Task: estimate the DFT-HSE06 result for baddeleyite-type TiO2 (P21/c).
Answer: calculated minimum direct band gap 3.87 eV
Measurements on TiO2 (anatase, I41/amd) find a smallest direct gap of 3.5 eV.

Q: What does DFT-HSE06 give for chalcopyrite ZnSiSb2?
A: The calculated minimum direct band gap is 1.30 eV.